Computed values

Crystal	System	Functional	Remark	Result
bare W(110)	reaction HfCp(NMe2)3 → Hf(C5H5)(NMe2)2* + NMe2* (HfCp(NMe2)3 = (cyclopentadienyl)tris(dimethylamido)hafnium) at a full inhibitor layer of bis(dimethylamino)dimethylsilane (bound by SiMe2(NMe2)2 → SiC4H12N* + C2H6N*; 1.3 per nm²), 1.48 nm² cell, gas at 10 Pa	transition-state theory on rev-vdW-DF2//r2SCAN+rVV10	not checked against measurements; an unconfirmed saddle; the inhibitors move aside, over an unknown barrier; the product can fall back, so it assumes a further step that takes 1 s; with estimated vibrations	log10 of the net rate per site in s⁻¹, ignoring competing reactions (150 °C) -34.9; log10 of the net rate per site in s⁻¹, ignoring competing reactions (250 °C) -31.9; log10 of the net rate per site in s⁻¹, ignoring competing reactions (350 °C) -30.0
a-MoO3 with 4.1 OH/nm² (Mo native oxide model)	reaction [C4H9O3P]H* + HfCl4 → [C4H9O3P]HfCl3* + HCl at a full inhibitor layer of butylphosphonic acid (bound by BuPO3H2 + OH* → PC4H10O3* + H2O; 3.4 per nm²), 1.46 nm² cell, gas at 10 Pa	transition-state theory on optB88-vdW//r2SCAN+rVV10	not checked against measurements; a chelated product may be lower; a structure isn't fully relaxed; from a constrained structure, not a true saddle; one patch of a glass that a learned potential made; with estimated vibrations	log10 of the net rate per site in s⁻¹, ignoring competing reactions (150 °C) 4.2; log10 of the net rate per site in s⁻¹, ignoring competing reactions (250 °C) 4.1; log10 of the net rate per site in s⁻¹, ignoring competing reactions (350 °C) 4.1
amorphous Al2O3 surface bearing 7.2 OH groups per nm²	reaction PhPO3H2 → C6H6O3P* + H* (by O-H scission; PhPO3H2 = phenylphosphonic acid), 1.11 nm² cell, gas at 10 Pa	transition-state theory on optB88-vdW//r2SCAN+rVV10	r2SCAN+rVV10 missed its lab check on sticking probabilities; a lower path may exist; includes a surface proton's move; one patch of a glass that a learned potential made; other bonds change too; the product can fall back, so it assumes a further step that takes 1 s; the slab has a lower form; with estimated vibrations	log10 of the net rate per site in s⁻¹, ignoring competing reactions (150 °C) 0.8; log10 of the net rate per site in s⁻¹, ignoring competing reactions (250 °C) 0.9; log10 of the net rate per site in s⁻¹, ignoring competing reactions (350 °C) 0.9; log10 of the net rate per site in s⁻¹, ignoring competing reactions (450 °C) 0.9
pristine Cu(111)	reaction [C11H19O2]* + HfCp(NMe2)3 → NMe2* + [C11H19O2]Hf(C5H5)(NMe2)2* (HfCp(NMe2)3 = (cyclopentadienyl)tris(dimethylamido)hafnium) at a full inhibitor layer of 2,2,6,6-tetramethyl-3,5-heptanedione (enol) (bound by Hthd → C11H19O2* + ½ H2; 1.3 per nm²), 1.48 nm² cell, gas at 10 Pa	transition-state theory on optB88-vdW//r2SCAN+rVV10	not checked against measurements; a product has no bond to the surface, and might desorb; from a constrained structure, not a true saddle; the top may be a constrained point on the way into the layer; with estimated vibrations	log10 of the net rate per site in s⁻¹, ignoring competing reactions (150 °C) -7.3; log10 of the net rate per site in s⁻¹, ignoring competing reactions (250 °C) -6.4; log10 of the net rate per site in s⁻¹, ignoring competing reactions (350 °C) -5.7
pristine Ru(0001)	reaction Ti(NMe2)4 → Ti(NMe2)3* + NMe2* (Ti(NMe2)4 = tetrakis(dimethylamido)titanium) at a full inhibitor layer of acetylacetone (enol) (bound by Hacac → C5H7O2* + ½ H2; 2.5 per nm²), less one molecule per cell,, 1.57 nm² cell, gas at 10 Pa	transition-state theory on r2SCAN+rVV10	not checked against measurements; a product has no bond to the surface, and might desorb; from a constrained structure, not a true saddle; the inhibitors move aside, over an unknown barrier; the product can fall back, so it assumes a further step that takes 1 s; with estimated vibrations	log10 of the net rate per site in s⁻¹, ignoring competing reactions (150 °C) -24.0; log10 of the net rate per site in s⁻¹, ignoring competing reactions (250 °C) -23.3; log10 of the net rate per site in s⁻¹, ignoring competing reactions (350 °C) -22.8
amorphous SiO2 surface bearing 4.1 OH groups per nm²	reaction [C4H10O3P]* + Ru(PhEt)(Et-chd) → [C4H10O3P]Ru(PhEt)* + Et-chd (Ru(PhEt)(Et-chd) = (1-ethyl-1,4-cyclohexadiene)(ethylbenzene)ruthenium) at a full inhibitor layer of butylphosphonic acid (bound by BuPO3H2 + OH* → PC4H10O3* + H2O; 3.4 per nm²), less one molecule per cell,, 1.45 nm² cell, gas at 10 Pa	transition-state theory on optB88-vdW//r2SCAN+rVV10	not checked against measurements; a spectator ligand has slipped on or left its metal; from a constrained structure, not a true saddle; one patch of a glass that a learned potential made; the constraint may raise the top; the products lie above the transition state; the separated products may be too high; the slab has a lower form; with estimated vibrations	log10 of the net rate per site in s⁻¹, ignoring competing reactions (150 °C) -21.2; log10 of the net rate per site in s⁻¹, ignoring competing reactions (250 °C) -15.5; log10 of the net rate per site in s⁻¹, ignoring competing reactions (350 °C) -12.4
amorphous HfO2 with 6.7 OH per nm²	reaction C5H13O3Si* + H2 → C5H14O3Si + H* at a full inhibitor layer of trimethoxy(propyl)silane (bound by Si(nPr)(OMe)3 + H* → SiC5H13O2* + CH4O; 2.5 per nm²), 1.19 nm² cell, gas at 10 Pa	transition-state theory on HSE06-D3(BJ)//r2SCAN+rVV10	r2SCAN+rVV10 missed its lab check on layers' densities and losses; a higher saddle may lie on the way; an approximate top, which may be no true saddle; an unconfirmed saddle; one patch of a glass that a learned potential made; the loss may only thin the layer; the reference surface relaxed to a lower form; the saddle may be that of another motion; with estimated vibrations	log10 of the net rate per site in s⁻¹, ignoring competing reactions (150 °C) -19.7; log10 of the net rate per site in s⁻¹, ignoring competing reactions (250 °C) -13.8; log10 of the net rate per site in s⁻¹, ignoring competing reactions (350 °C) -10.2; log10 of the net rate per site in s⁻¹, ignoring competing reactions (450 °C) -8.3
amorphous TiO2 surface bearing 4.1 OH groups per nm²	reaction [C5H7O2]* + HfCl4 → Cl* + [C5H7O2]HfCl3* at a full inhibitor layer of acetylacetone (enol) (bound by Hacac + OH* → C5H7O2* + H2O; 2.0 per nm²), less one molecule per cell,, 1.46 nm² cell, gas at 10 Pa	transition-state theory on HSE06-D3(BJ)//r2SCAN+rVV10	not checked against measurements; from a constrained structure, not a true saddle; one patch of a glass that a learned potential made; the product can fall back, so it assumes a further step that takes 1 s; with estimated vibrations	log10 of the net rate per site in s⁻¹, ignoring competing reactions (150 °C) -6.0; log10 of the net rate per site in s⁻¹, ignoring competing reactions (250 °C) -4.9; log10 of the net rate per site in s⁻¹, ignoring competing reactions (350 °C) -4.1